First-principles data

Task: estimate the PBEsol+DMFT result for Ti replacing W (Ti_W) in D019 WCo3 (space group P6_3/mmc) (1 in 6).
Answer: largest lasting magnetic moment of any d shell in the paramagnetic regime 0.231 μB and largest instantaneous d-shell magnetic moment 1.613 μB

Task: estimate the DFT (r2SCAN) result for Ti5WRu6 (space group Immm).
Answer: ΔH_f -0.66 eV/atom

Task: estimate the PBEsol+DMFT result for a neutral missing O atom (v_O) (2-fold site) in NaFeGe2O6 pyroxene (40-atom cell) (remark: not the ground state).
Answer: largest lasting magnetic moment of any d shell in the paramagnetic regime 4.732 μB and largest instantaneous d-shell magnetic moment 4.758 μB

Task: estimate the hybrid DFT (HSE06) result for In5Al3P3As5 (space group Pm).
Answer: lattice constant a 7.170 Å, lattice constant b 4.139 Å and unit cell dimension c 13.59 Å

Task: estimate the PET-OMAD-S (machine-learned potential) result for Au substituting for Al in MgAl2O4 (space group I41/amd) (1 in 8).
Answer: energy of substitution 9.09 eV

Q: What does DFT-PBEsol give for a (110) surface slab of MgAg2Cu (about 11 Å thick, with Cd for the outermost Ag) (remark: doubtful)?
A: The work function φ is 4.26 eV.

Q: What does r2SCAN+SOC give for Zr substituting for La in LaBiTe (space group Pnma) (1 in 8) (remark: doubtful: it includes the strain energy of another functional's geometry)?
A: The energy of substitution is 3.20 eV.

Task: estimate the DFT (r2SCAN) result for the Ba2SH2 (11-20) surface (space group P-3m1) (8.9 Å film).
Answer: ionization potential 3.97 eV